Calculated properties

- F₆MgNa₄ (R3̄c, no. 167): r²SCAN fluorine 2p occupation number per atom 5.8, occupied F 2p band centre relative to the VBM -0.96 eV
- C₉H₁₆O₃ (P2₁, no. 4): r2SCAN+rVV10 carbon 2p occupation number per atom 2.9, occupied C 2p band centre relative to the VBM -4.16 eV, hydrogen 1s occupation number per atom 0.7, occupied H 1s band centre relative to the VBM -4.60 eV, oxygen 2p occupation number per atom 4.6, occupied O 2p band centre relative to the VBM -3.37 eV
- Au₂Ga₂HfSc (P6̄m2, no. 187): r²SCAN gallium 4s occupation number per atom 1.2, gallium 4s band centre (filled states only, Fermi level at zero) -6.90 eV, gallium 4p occupation number per atom 2.7, gallium 4p band centre (filled states only, Fermi level at zero) -2.99 eV
- Ni₅Pt₆Zn (Cmmm, no. 65): r²SCAN nickel 3d occupation number per atom 8.7, nickel 3d band centre (filled states only, Fermi level at zero) -2.06 eV, platinum 5d occupation number per atom 9.1, platinum 5d band centre (filled states only, Fermi level at zero) -3.63 eV, zinc 3d occupation number per atom 10, zinc 3d band centre (filled states only, Fermi level at zero) -7.28 eV
- FeSbSc₄ (C2/c, no. 15): r²SCAN scandium 3d occupation number per atom 1.9, scandium 3d band centre (filled states only, Fermi level at zero) -1.47 eV, iron 3d occupation number per atom 6.9, iron 3d band centre (filled states only, Fermi level at zero) -2.23 eV, antimony 5s occupation number per atom 1.6, antimony 5s band centre (filled states only, Fermi level at zero) -10.05 eV
- LuFeO3 (P63cm): r2SCAN+U lutetium 5d occupation number per atom 1.2, occupied Lu 5d band centre relative to the VBM -3.29 eV, lutetium 4f occupation number per atom 14, occupied Lu 4f band centre relative to the VBM -2.02 eV, iron 3d occupation number per atom 5.7, occupied Fe 3d band centre relative to the VBM -5.97 eV
- CoCuF₆Ni (C2/c, no. 15): r2SCAN+U copper 3d occupation number per atom 9.1, occupied Cu 3d band centre relative to the VBM -2.09 eV, nickel 3d occupation number per atom 8.1, occupied Ni 3d band centre relative to the VBM -2.96 eV, cobalt 3d occupation number per atom 7.1, occupied Co 3d band centre relative to the VBM -2.54 eV
- P₁₂Rh₁₉Sr₅ (P6̄2m, no. 189): r²SCAN rhodium 4d occupation number per atom 8.3, rhodium 4d band centre (filled states only, Fermi level at zero) -3.24 eV, phosphorus 3p occupation number per atom 3.6, phosphorus 3p band centre (filled states only, Fermi level at zero) -5.18 eV
- Na₃O₄Pt (P2/c, no. 13): r²SCAN platinum 5d occupation number per atom 7.4, occupied Pt 5d band centre relative to the VBM -4.47 eV, oxygen 2p occupation number per atom 5.0, occupied O 2p band centre relative to the VBM -2.80 eV
- Ca₂In₃Rh (P6₃/mmc, no. 194): r²SCAN rhodium 4d occupation number per atom 8.6, rhodium 4d band centre (filled states only, Fermi level at zero) -1.83 eV, indium 5s occupation number per atom 1.2, indium 5s band centre (filled states only, Fermi level at zero) -5.72 eV, indium 5p occupation number per atom 2.6, indium 5p band centre (filled states only, Fermi level at zero) -2.53 eV
- CaIn₆La₅ (Cmmm, no. 65): r²SCAN lanthanum 5d occupation number per atom 2.2, lanthanum 5d band centre (filled states only, Fermi level at zero) -1.78 eV, lanthanum 4f occupation number per atom 0.1, lanthanum 4f band centre (filled states only, Fermi level at zero) -0.98 eV, indium 5s occupation number per atom 1.3, indium 5s band centre (filled states only, Fermi level at zero) -5.36 eV
- C₁₄H₁₂N₄O₃ (P1̄, no. 2): r2SCAN+rVV10 carbon 2p occupation number per atom 2.6, occupied C 2p band centre relative to the VBM -5.14 eV, hydrogen 1s occupation number per atom 0.7, occupied H 1s band centre relative to the VBM -5.68 eV, oxygen 2p occupation number per atom 4.4, occupied O 2p band centre relative to the VBM -3.80 eV
- Co₁₄CrNi (P4/mmm, no. 123): r²SCAN chromium 3d occupation number per atom 5.0, chromium 3d band centre (filled states only, Fermi level at zero) -3.03 eV, cobalt 3d occupation number per atom 7.8, cobalt 3d band centre (filled states only, Fermi level at zero) -2.97 eV, nickel 3d occupation number per atom 8.8, nickel 3d band centre (filled states only, Fermi level at zero) -2.38 eV
- CoRh₂ (Cm, no. 8): r²SCAN cobalt 3d occupation number per atom 7.6, cobalt 3d band centre (filled states only, Fermi level at zero) -2.83 eV, rhodium 4d occupation number per atom 8.2, rhodium 4d band centre (filled states only, Fermi level at zero) -3.09 eV
- C₈H₁₅NO₆ (P2₁, no. 4): r2SCAN+rVV10 nitrogen 2p occupation number per atom 3.7, occupied N 2p band centre relative to the VBM -5.45 eV
- S₃V₂ (P2₁/m, no. 11): r²SCAN vanadium 3d occupation number per atom 3.7, occupied V 3d band centre relative to the VBM -2.36 eV, sulfur 3p occupation number per atom 4.6, occupied S 3p band centre relative to the VBM -3.82 eV